Calculations on a C vacancy near the nitrided SiO2/4H-SiC interfaces on both polar faces (3.2 Å into the 4H-SiC from interface 2, the C face, (000-1), of 4H-SiC against nitrided SiO2, at a site bonded to 4 Si) with HISS (remark: one site in one model; includes a wider rearrangement of the stack; involves a charge that breaks a bond of the interface's own; the same calculation in HSE06 missed its lab check) yield a (-1/-2) charge transition level above the VBM of 4H-SiC of 3.58 eV.